## quartz-type germanium dioxide(0001) surface, 9.6 Å thin film
DFT (r2SCAN) results
remark: doubtful: it includes the strain energy of another functional's geometry
specific surface energy: 0.62 J/m^2

## ordered Sn0.25Ge0.75 (Pmn21), neutral germanium vacancy (site 5 of 6), supercell size: 32 atoms, chemical potential limit: Sn-rich
PBEsol+D3 results
remark: doubtful: it includes the strain energy of another functional's geometry
defect formation enthalpy ΔH_f: 1.69 eV

## TiTaGeSi3 (C2)
PET-OMAD-S (machine-learned potential) results
Voigt–Reuss–Hill shear modulus: 112.1 GPa
VRH-averaged elastic modulus E: 270.4 GPa
Poisson's ratio (Voigt–Reuss–Hill average): 0.206
longitudinal sound velocity v_l (polycrystalline): 6.407 km s⁻¹
S-wave velocity of the polycrystalline material: 3.900 km s⁻¹
Debye temperature Θ_D from the average sound velocity: 526.2 K

## NiFe(11-20) surface (P-6m2), 7.4 Å thin film
RPBE results
magnetic moment: 1.70 μB/atom